Computed values

[r²SCAN+rVV10] barium-doped HfO2, antipolar orthorhombic phase (Pbca), 3.12% of cation sites doped, 1.56% of oxygen sites vacant as compensation, ε_xx = ε_yy = -2% referred to the polar phase's (111) plane, this phase's own lowest-energy orientation, one SQS realization, Hf31BaO63: Ba effective coordination number = 7.1, mean bond distance of Ba to its bonded neighbours = 2.599 Å, Hf effective coordination number = 6.7, mean bond distance of Hf to its bonded neighbours = 2.118 Å, O effective coordination number = 3.3, mean bond distance of O to its bonded neighbours = 2.118 Å
[r²SCAN+rVV10] tetragonal (P42/nmc) Hf0.5Zr0.5O2 with Ba on 3.12% of the cation sites and compensating vacancies on 1.56% of the O sites, stress-free, one quasi-random Zr16Hf15BaO63 cell (remark: the tetragonal cell is distorted, and is tetragonal only on average): Ba effective coordination number = 8.3, mean bond distance of Ba to its bonded neighbours = 2.622 Å, Hf effective coordination number = 6.7, mean bond distance of Hf to its bonded neighbours = 2.134 Å, Zr effective coordination number = 6.8, mean bond distance of Zr to its bonded neighbours = 2.158 Å
[r²SCAN+rVV10] monoclinic P21/c ZrO2 with 6.25% cation-site Ba doping and 3.12% of O sites vacant for charge compensation, ε_xx = ε_yy = 0% referred to the polar phase's (111) plane, this phase's own lowest-energy orientation, one SQS realization, Zr30Ba2O62 (remark: the monoclinic phase is strongly distorted): Ba effective coordination number = 6.5, mean bond distance of Ba to its bonded neighbours = 2.605 Å, Zr effective coordination number = 6.4, mean bond distance of Zr to its bonded neighbours = 2.125 Å, O effective coordination number = 3.2, mean bond distance of O to its bonded neighbours = 2.124 Å
[r²SCAN+rVV10] polar orthorhombic HfO2 (space group 29) with cation-site Ba at 3.12% and compensating O vacancies on 1.56% of the O sublattice, relaxed lattice parameters and positions (zero stress), one Hf31BaO63 SQS, no configurational averaging: Ba effective coordination number = 6.9, mean bond distance of Ba to its bonded neighbours = 2.590 Å, Hf effective coordination number = 6.7, mean bond distance of Hf to its bonded neighbours = 2.129 Å, O effective coordination number = 3.3, mean bond distance of O to its bonded neighbours = 2.129 Å